Within DD-RSH-CAM with spin-orbit coupling, SnZr₃O₈ [P4̄3m] is found to have a theoretical DD-RSH-CAM direct–fundamental gap difference E_g,dir − E_g of 0.04 eV.
Within DD-RSH-CAM, CaAl4O7 [C2/c] is found to have a theoretical DD-RSH-CAM direct–fundamental gap difference E_g,dir − E_g of 0.00 eV.
Within DD-RSH-CAM with spin-orbit coupling, Cs₂TeS₂ [Cmc2₁] is found to have a theoretical DD-RSH-CAM direct–fundamental gap difference E_g,dir − E_g of 0.03 eV.
Lu₂O₄ [C2/m] was studied in DD-RSH-CAM with spin-orbit coupling, where its theoretical DD-RSH-CAM direct–fundamental gap difference E_g,dir − E_g equals 0.15 eV.